CaAu3Ga4 in P4/mmm | DFT (r2SCAN) | g(EF): 0.34 per eV per atom
Ta6CoAl2 in P-62m | DFT (r2SCAN) | g(EF): 0.48 per eV per atom
Na3CrZr2S6 in C2/m | DFT (r2SCAN) | g(EF): 0.27 per eV per atom
Au2AlSn in P2_1/m | DFT (r2SCAN) | g(EF): 0.30 per eV per atom
Ba3YPd2O9 in P6_3/mmc | DFT (r2SCAN) | g(EF): 0.47 per eV per atom
HfNiCu in Cmcm | DFT (r2SCAN) | g(EF): 0.46 per eV per atom
Ni3Bi2 in P-3m1 | r²SCAN+rVV10 | g(EF): 0.83 per eV per atom
Ba3CaPt2O9 in P-3m1 | DFT (r2SCAN) | g(EF): 0.50 per eV per atom
Sc10B2Cl15 in P-1 | DFT (r2SCAN) | g(EF): 0.35 per eV per atom
PdCuAu4 in C2/m | DFT (r2SCAN) | g(EF): 0.27 per eV per atom
HfTiCu2Ge4 in P4mm | DFT (r2SCAN) | g(EF): 0.44 per eV per atom
LaHfPd6 in P4/mmm | DFT (r2SCAN) | g(EF): 0.19 per eV per atom